We ran r2SCAN+SOC on hole-type charge carriers in La5NO2S4 (C2/m, #12) and found that its Seebeck coefficient at 300 K (doping 1e+18 per cm³) is 620 μV/K, its Seebeck coefficient at 300 K (doping 1e+19 per cm³) is 421 μV/K, its Seebeck coefficient at 300 K (doping 1e+20 per cm³) is 219 μV/K and its Seebeck coefficient at 300 K (doping 1e+21 per cm³) is 8 μV/K.

We ran HSE06+SOC on electrons in CaMgGeO4 (Pnma) and found that its Seebeck coefficient at 300 K (doping 1e+18 per cm³) is -384 μV/K, its Seebeck coefficient at 300 K (doping 1e+19 per cm³) is -196 μV/K and its Seebeck coefficient at 300 K (doping 1e+20 per cm³) is -60 μV/K.

When hole-type charge carriers in CdCs3H5 (I4/mcm, #140) is calculated with HSE06+SOC, the Seebeck coefficient at 300 K (doping 1e+18 per cm³) is 467 μV/K, the Seebeck coefficient at 300 K (doping 1e+19 per cm³) is 273 μV/K, the Seebeck coefficient at 300 K (doping 1e+20 per cm³) is 108 μV/K and the Seebeck coefficient at 300 K (doping 1e+21 per cm³) is 32 μV/K.

When hole-type charge carriers in AgCdGaTe3 (Cm, #8) is calculated with HSE06+SOC, the Seebeck coefficient at 300 K (doping 1e+18 per cm³) is 380 μV/K, the Seebeck coefficient at 300 K (doping 1e+19 per cm³) is 205 μV/K, the Seebeck coefficient at 300 K (doping 1e+20 per cm³) is 93 μV/K and the Seebeck coefficient at 300 K (doping 1e+21 per cm³) is 25 μV/K.

We ran HSE06+SOC on hole-type charge carriers in F6Na2Pt (P321, #150) (remark: The holes are so heavy that they may hop rather than move in bands, which the calculation assumes) and found that its Seebeck coefficient at 300 K (doping 1e+18 per cm³) is 804 μV/K, its Seebeck coefficient at 300 K (doping 1e+19 per cm³) is 605 μV/K, its Seebeck coefficient at 300 K (doping 1e+20 per cm³) is 406 μV/K and its Seebeck coefficient at 300 K (doping 1e+21 per cm³) is 201 μV/K.

We ran HSE06+SOC on electrons in NbOI2 (C2) and found that its Seebeck coefficient at 300 K (doping 1e+18 per cm³) is -574 μV/K, its Seebeck coefficient at 300 K (doping 1e+19 per cm³) is -378 μV/K, its Seebeck coefficient at 300 K (doping 1e+20 per cm³) is -200 μV/K and its Seebeck coefficient at 300 K (doping 1e+21 per cm³) is -39 μV/K.

We ran r2SCAN+SOC on conduction electrons in Ba8O24Ti7Zr (I4mm, #107) and found that its Seebeck coefficient at 300 K (doping 1e+18 per cm³) is -528 μV/K, its Seebeck coefficient at 300 K (doping 1e+19 per cm³) is -330 μV/K, its Seebeck coefficient at 300 K (doping 1e+20 per cm³) is -135 μV/K and its Seebeck coefficient at 300 K (doping 1e+21 per cm³) is -26 μV/K.

When electrons in Mg2Zn3SeS4 (I-4m2) is calculated with HSE06+SOC, the Seebeck coefficient at 300 K (doping 1e+18 per cm³) is -299 μV/K, the Seebeck coefficient at 300 K (doping 1e+19 per cm³) is -125 μV/K and the Seebeck coefficient at 300 K (doping 1e+20 per cm³) is -33 μV/K.